We ran r²SCAN+rVV10 on Ge(110), each top Ge atom capped by one H, after adsorption of 2.2 HCl nm⁻² (1.36 nm² surface cell) (remark: a rebuilt layer, which a real surface needn't reach; this method missed its lab check on level shifts) and found that its highest occupied state of the slab's upper half relative to the vacuum level is -5.03 eV and its conduction band minimum of the slab's upper half relative to vacuum is -3.90 eV.